DFT results

Task: estimate the MACE-MPA-0 (machine-learned potential) result for ordered Si0.5Ge0.5 (F-43m) (on the lattice of SiSn).
Answer: G_H 24.78 GPa, Young's modulus (Voigt–Reuss–Hill average) 55.85 GPa, elastic stiffness c11 52.25 GPa, elastic stiffness c12 11.28 GPa, elastic stiffness c44 28.14 GPa and ν (Hill average) 0.127